cubic CaF$_{2}$, +2.4% (001) biaxial strain | LDA | calculated band gap E$_{g}$ 6.68 eV; vs observed: unstrained CaF2 (Fm-3m): band gap = 12.0 eV (approximate value)
Sn$_{2}$PbBaO$_{6}$ [P4/mmm] | HSE06@PBE | calculated band gap E$_{g}$ 2.42 eV